First-principles data

We ran PBEsol on r2SCAN geometries on an interstitial Li atom (Li_{i}) in W (tungsten) (#223) (remark: not checked against measurements) and found that its dissolution energy of Li, referenced to bulk Li is 5.29 eV.
We ran HSE06 on r2SCAN geometries on an O atom (bonded to 3 In at 2.02 to 2.18 Å) in amorphous phase of In-Ga-Zn-O with 3:1:1 cation stoichiometry (melt-quench model no. 5, without defects) (remark: such values missed their lab check; a learned potential made the glass) and found that its C_Q (e²qQ/h) of ¹⁷O is 3.16 MHz.
When a freestanding (010)-oriented HfO2 thin film 6 cation layers thick, cut from the ferroelectric orthorhombic Pca2_1 phase (polar axis c, 2×1 cell, bare, doped with 1 La for Hf and 1 interstitial H per 53 Å² cell, dopants in the outermost cation layer at the face with the higher vacuum level before doping) is calculated with r2SCAN+rVV10 (remark: not checked against measurements), the E_sol vs. La2O3 (hexagonal, consumed), H2O (consumed) and HfO2 (monoclinic, released) is -2.517 eV per La and the doping-induced change in the vacuum-level step (face with the higher undoped vacuum level minus face with the lower) is -1.95 eV.
We ran r2SCAN+rVV10 on the reaction Zn-O + HCl → Zn-Cl + H-O of one molecule with one Zn-O bond in amorphous InGaZnO4 (at one 1.92 Å bond picked for a low transition state, with the attacked Zn bonded to 4 O, and the leaving O to 2 Ga and 1 Zn at angles of 122° and 123° to the bond, in the product) (remark: a learned potential made the glass; other bonds change too; the molecule falls apart with no barrier; the attacked bond doesn't fully break) and found that its leaving-group distance d(Zn–O_lg) at the attacked Zn is 2.24 Å, its distance of the molecule's chlorine atom from the attacked zinc atom is 2.27 Å, its Cl–H distance (Cl from the molecule, H the transferred atom) is 2.88 Å and its internuclear distance r from the migrating H to the leaving-group O is 1.06 Å.
We ran DFT (r2SCAN) on a silicon vacancy with 3 added hydrogen atoms near the interface of HfO2 on silicon(001) (at a depth of 3.1 Å in Si, measured from interface 1 between its upper (001) face and HfO2) (remark: one site in one model; includes a wider rearrangement of the stack; the carrier is trapped on other atoms nearby; not checked against measurements) and found that its energy released on binding 3 free H atoms at constant charge +1 is 8.34 eV.
When the band of the antisymmetric deformation of CH3 bonded to three Ru (6 modes per cell) at the reacting site after the step AlMe2* → AlMe* + Me* (earlier: AlMe3 monomer dissociates at its bond to Me) on clean Ru(0001) (slab model with a cell area of 1.0 nm²) is calculated with r2SCAN+rVV10 (remark: not checked against measurements; one Me had left the Al atom beforehand, which the equation doesn't show; the product may have lower forms), the IIR per cell (E ⊥ surface) is 0.3 km/mol.
We ran r2SCAN+rVV10 on rescaled r2SCAN geometries on an interstitial I atom (I_{i}) in Pd (palladium) (#225) (competing low-energy geometry, I–Pd coordination number 7, d(I–nearest ideal Pd site) = 1.79 Å) (remark: not checked against measurements; run without spin, though r2SCAN would give the crystal moments; the small cell strains the interstitial, raising its energy) and found that its energy above the r2SCAN most stable configuration, 10-fold Pd-coordinated I with host Pd shifted from its lattice positions, ZPE not included is 0.09 eV.
When the gas-phase acac-for-silyl exchange Pt(acac)2 + SiH2Cl2 → Pt(SiHCl2)(acac) + Hacac (Hacac: acetylacetone (enol), acac: acetylacetonate) is calculated with PW6B95-D3(BJ)//ωB97X-D3(BJ) (remark: not checked against measurements), the TS enthalpy at 298 K relative to separated reactants (singlet pathway, step 2 of 2) is 40.2 kJ mol⁻¹.
When an O atom (of a hydroxyl; neighbours In at 2.12 Å (which has 6 O), In at 2.14 Å (6 O); H at 0.978 Å; 0.98 Å from the defect) at interstitial H (charge +1; as a hydroxyl; nearest metals Zn at 2.3 Å, In at 2.5 Å, In at 2.6 Å, In at 2.8 Å and In at 2.9 Å) in amorphous In-Zn oxide (In:Zn = 1:2) (1 eV broadening, energy scale calibrated to ZnO's measured peak) is calculated with LAK with a full core hole on r2SCAN geometries (remark: such values missed their lab check; a learned potential made the glass), the photon energy at which the O K-edge absorption cross section first reaches 0.25 Mb is 533.22 eV, the O K-edge XAS centroid (528–548 eV) is 539.41 eV, the photon energy of the 1st of 4 absorption maxima at the oxygen K edge is 534.6 eV, the energy of the 2nd of 4 maxima in the oxygen K-edge X-ray absorption spectrum is 536.5 eV, the photon energy at the 3rd of 4 O K-edge absorption maxima is 537.7 eV and the position of the 4th of 4 absorption peaks at the O K edge is 540.2 eV.
When the reaction SiH3Cl* → SiH3* + Cl* on Ni-terminated δ-Ni2Si(100) (axes b < a < c) precovered with 5.7 Cl per nm² (periodic surface cell of 1.05 square nanometres) is calculated with harmonic transition-state theory on r2SCAN+rVV10//rev-vdW-DF2 (remark: the same calculation in rev-vdW-DF2 missed its lab check on clean surfaces' barriers; the layer rearranges into a higher form than its reference, and a lower one may exist; the barrier may be too high, as the path starts above the reactants' lowest state), the decadic logarithm of the forward rate coefficient in s⁻¹ at 200 °C is 7.8, the decadic logarithm of the forward rate coefficient in s⁻¹ at 300 °C is 8.6 and the decadic logarithm of the forward rate coefficient in s⁻¹ at 400 °C is 9.2.
When the saddle point for the gas-phase TaH2(CH3O)3 + H2 → TaH3(CH3O)2 + CH3OH protonolysis reaction (on the S = 0 spin surface) is calculated with ωB97X-D3(BJ), the H···O separation in the nascent bond is 1.25 Å and the Mayer bond order (MBO) of the H–O bond being formed is 0.37.
When the gas-phase conversion of ReCl5 to Re(CH3O)Cl4 via protonolysis by CH3OH with release of HCl is calculated with ωB97M-V//ωB97X-D3(BJ) (remark: this method missed its lab check on transition metals' reaction enthalpies; strong spin-orbit coupling is left out), the enthalpy change of the reaction at 298 K is -30.5 kJ mol⁻¹, the Gibbs free energy change for the reaction at 100 °C and 1 bar is -26.4 kJ mol⁻¹, the Gibbs free energy change for the reaction at 200 °C and 1 bar is -25.3 kJ mol⁻¹, the Gibbs free energy change for the reaction at 300 °C and 1 bar is -24.4 kJ mol⁻¹ and the Gibbs free energy change for the reaction at 400 °C and 1 bar is -23.6 kJ mol⁻¹.